The Zn_W defect in 2H-tungsten diselenide (P63/mmc, hexagonal) was studied in HSE06, where its closest zinc–selenium distance, charge state 0 equals 2.58 Å, its Zn displacement from the ideal lattice site, charge state 0 equals 0.14 Å, its closest zinc–selenium distance, charge state -1 equals 2.56 Å, its Zn displacement from the ideal lattice site, charge state -1 equals 0.12 Å, its closest zinc–selenium distance, charge state -2 equals 2.56 Å and its Zn displacement from the ideal lattice site, charge state -2 equals 0.08 Å. Interstitial Zn in α-GeSe (Pnma) was studied in HSE06, where its closest zinc–selenium distance, charge state +2 equals 2.43 Å and its closest zinc–germanium distance, charge state 0 equals 2.43 Å. Interstitial Zn in As2Se3 (C2/m) was studied in HSE06, where its closest zinc–selenium distance, charge state +2 equals 2.63 Å and its closest zinc–arsenic distance, charge state 0 equals 2.41 Å.